First-principles data

an independent-particle absorption spectrum (r2SCAN, shifted to HSE06's gap) run on tetragonal CaBeB2O5 (I-4, tetragonal), gap: HSE06, wavelength: 589, thickness: 500 finished: Abbe number = 62.6
r2SCAN+rVV10 run on tetragonal Na2ZnSnS4 (I-42m, tetragonal) finished: net magnetic moment = 0.00 μB per atom
DFT-r2SCAN run on orthorhombic Cu2ZnSiTe4 (Pmm2, orthorhombic), temperature: 600, doping: 20 finished: conductivity mass with 10²⁰ electrons per cm³ at 600 K = 0.38 mₑ, complexity factor with 10²⁰ electrons per cm³ at 600 K = 3.0, conductivity mass with 10²⁰ holes per cm³ at 600 K = 0.54 mₑ, complexity factor with 10²⁰ holes per cm³ at 600 K = 4.0, two-signed Seebeck coefficient at 600 K = 33 μV/K
DFT-r2SCAN run on orthorhombic MgB4 (Pnma, orthorhombic) (remark: without LO-TO splitting) finished: highest zone-center phonon frequency = 1130 cm⁻¹
DFT-HSE06 run on tetragonal Cs2HgS2 (I4/mmm, tetragonal) finished: theoretical band gap = 3.11 eV
DFT-r2SCAN run on tetragonal LaMgAs (P4/nmm, tetragonal) finished: formation energy = -0.95 eV per atom
DFT-r2SCAN run on Ta3NiH4 (P4/mmm) finished: volume = 9.3 Å³ per atom
DFT-PBE run on Y3GaGe2 (Cmcm) finished: spin polarisation of the current, negative for the minority spin = 0.0 %, ratio of the highest to the lowest plasma frequency = 2.58